First-principles data

SiOCH(CH2N(CH3)2)(CH3) on Ni(111) / RPBE//rev-vdW-DF2 (remark: the same calculation in rev-vdW-DF2 missed its lab check) / formation energy referenced to gas-phase CH4, NH3, H2O, SiH4 and H2 4.75 eV
amorphous InGaZnO_x (In/Ga/Zn molar ratio 4/1/1), In atom (bonded to 5 O at 2.10 to 2.23 Å), pristine structure from quench run 3 / r²SCAN (remark: such values missed their lab check, which had only other elements; a learned potential made the glass) / quadrupole coupling constant C_Q of ¹¹⁵In 292 MHz / asymmetry parameter of the nuclear quadrupole interaction 0.55
W3CoB3 [Cmcm, no. 63], r2SCAN-relaxed structure, a < b < c / r2SCAN + SOC + Boltzmann transport with a constant mean free path (remark: the same calculation in r2SCAN missed its lab check; the mean Hall coefficient's sign depends on the scattering that is assumed) / low-field ordinary Hall constant at 295 K for a field applied along the a direction (positive if hole-like) 6.12 ×10⁻¹⁰ m³/C / ordinary low-field Hall coefficient R_H for B ∥ b at 295 K (negative for electrons) 3.07 ×10⁻¹⁰ m³/C / normal Hall coefficient at 295 K in a weak magnetic field parallel to c (negative for n-type conduction) 1.92 ×10⁻¹⁰ m³/C / direction-averaged initial slope dρ_H/dB of the ordinary Hall resistivity at 295 K (negative if electron-like) 3.71 ×10⁻¹⁰ m³/C
H-containing amorphous SiOCN (11 at.% H, simulated as Si40O40N18C10H14), reaction Si-O + NH3 → Si-NH2 + H-O of one molecule with one Si-O bond, lowest located in a site search for this bond type / rev-vdW-DF2 on r2SCAN+rVV10 geometries (remark: the same calculation in r2SCAN+rVV10 missed its lab check on reaction energies; the glass is a bond-switching model) / energy of the product minus that of the free molecule plus the empty glass -0.90 eV
the aqueous cleavage of the Si-O bond of Si(CH3)2(OH)-OSi(OH)3 (a cluster model of a low-k organosilicate) by water (helped by H3PO4), 3 further explicit waters, etchant at 1 mol/L, associative path / LC-ωPBE-D3(BJ)/SMD//B3LYP-D4 (remark: this method missed its lab check) / Gibbs free energy of the reactant complex relative to the separated reactants at 25 °C 15.2 kJ mol⁻¹ / Gibbs free energy change for forming the intermediate adduct from the separated reactants at 25 °C 100.7 kJ mol⁻¹ / G(product complex) − G(separated reactants) at 25 °C 26.2 kJ mol⁻¹
hydroxylated (-111) surface of monoclinic HfO2 with 2.3 terminal and 2.3 bridging OH groups per nm², surface Hf atom (bonded to 6 O, and to O of the adsorbate; 1.8 Å below the adsorbate-free surface's top heavy atom) beside intact adsorbed BuOH, coverage 0.76 × 10¹⁴ cm⁻² / HSE06 ΔSCF on r2SCAN+rVV10 geometries (remark: its lab check passed, but had no case like this; its calibration, in a metal, may not carry over; less sure for a transition metal in a compound) / Hf 4f7/2 core-level binding energy (CLBE, from the surface's pre-adsorption vacuum level, aligned to one measured peak) 21.47 eV
O-precovered Mo(110) (θ = 0.5 ML, threefold hollows, 2×1 structure), reaction Hf(NMe2)4 → Hf(NMe2)3* + NMe2* (Hf(NMe2)4 = tetrakis(dimethylamido)hafnium), surface cell area 1.12 nm² / rev-vdW-DF2//r2SCAN+rVV10 (remark: r2SCAN+rVV10 missed its lab check on barriers; from a constrained structure, not a true saddle) / energy of the transition state with respect to the separated reactants 0.31 eV
w-AlN:Sc with Sc at 25% of cation sites, (0001) film, ε_xx = ε_yy = -2%, single SQS cell (Al36Sc12N48), single ferroelectric domain / r²SCAN (remark: not checked against measurements) / piezoelectric coefficient e33 1.59 C m⁻² / piezoelectric coefficient e31 -0.75 C m⁻² / piezoelectric coefficient e15 -0.40 C m⁻² / piezoelectric stress constant e31,f of a clamped thin film -1.44 C m⁻²
adsorbate-free Ru(0001), surface Ru atom (bonded to 9 Ru, and to Si of the adsorbate; level with the adsorbate-free surface's top heavy atom; one of 2 alike) beside intact adsorbed SiCl2, coverage 0.99 × 10¹⁴ cm⁻² / r2SCAN on r2SCAN+rVV10 geometries (remark: at best metastable, as a reacted form is lower) / atoms-in-molecules (AIM) charge on Ru in the ground state -0.28 e / Bader charge on Ru in the core-hole state, including the charge of the hole -0.55 e
CH3-terminated Si(111) (one CH3 per surface Si atom), O atom (in CO2; bonded to C, and to Si of the surface) of reacted CO2 (turned into C2H3O2 (with CH3 from the slab, on Si)), coverage 0.87 × 10¹⁴ cm⁻² / HSE06 ΔSCF on r2SCAN+rVV10 geometries (remark: other products may be lower) / O 1s core-level binding energy (CLBE, from the surface's pre-adsorption vacuum level, aligned to one measured peak) 536.59 eV
TiSi2 [Fddd, no. 70], decohesion between adjacent (010) planes, C54 phase, b < a < c / r²SCAN (remark: this method missed its lab check; leaves out plastic flow and lattice trapping) / Griffith fracture toughness K_Ic (min. over crack front orientations) 1.15 MPa m^0.5 / maximum Griffith mode-I fracture toughness over crack-front directions 1.17 MPa m^0.5
gas-phase dissociative ionization e⁻ + ZnCl(OPh) → ZnCl⁺ + OPh + 2 e⁻ / B2GP-PLYP-D3(BJ)//ωB97X-D3(BJ) (remark: not checked against measurements; spin-contaminated) / thermodynamic threshold energy at 0 K 12.01 eV